Calculated properties

[PBEsol] tetragonal PtNi2Cu2Al5 (#99): elastic modulus C33 = 179.4 GPa, elastic modulus C44 = 104.8 GPa, isotropic Poisson ratio (VRH) = 0.351, longitudinal acoustic velocity (polycrystalline average) = 5.530 km s⁻¹, v_t (polycrystal) = 2.652 km s⁻¹, Debye temperature (elastic) = 380.5 K
[PBEsol] orthorhombic Ti5Ru6Al (#71) (remark: without LO-TO splitting): highest optical phonon frequency at Γ = 344 cm-1
[HSE06] tetragonal Ti4CuNi (#123), at 2 GPa: electronic DOS in a window of about ±0.2 eV centered on the Fermi energy = 0.477 states/eV per atom
[HSE06] orthorhombic Mg4Pd3Cu (#63) (remark: doubtful: it includes the strain energy of another functional's geometry): E_f = -0.67 eV/atom
[PBEsol0] tetragonal ZrSiS4 (#141), at 2 GPa: calculated E_g = 3.18 eV
[HSE12s] Au4Cu4Ge (I4/mmm): electronic DOS in a window of about ±0.2 eV centered on the Fermi energy = 0.229 states/eV per atom
[BLYP] trigonal PdPtMnTe6 (#149): electronic DOS in a window of about ±0.2 eV centered on the Fermi energy = 0.507 states/eV per atom, spin polarization near E_F = -17.41 %, largest local magnetic moment (spin contribution) = 2.752 Bohr magnetons
[HSE06] HfNb2Mo (Immm): calculated E_g = 0.00 eV